Within CCSD(T)//ωB97X-D3(BJ), the MoSCl + Cl⁺ + 2e⁻ channel in the electron ionization of gas-phase MoSCl2 (remark: not checked against measurements; some of this molecule's thresholds have a large triples correction) is found to have a thermochemical threshold energy at 0 K of 17.00 eV.
BCl2/Cu(111) was studied in rev-vdW-DF2, where its net Bader charge on the adsorbate equals -0.25 e, its work function change on adsorption (one adsorbate per 0.9 nm²) equals 0.08 eV and its highest harmonic wavenumber of the adsorbate equals 695 cm-1.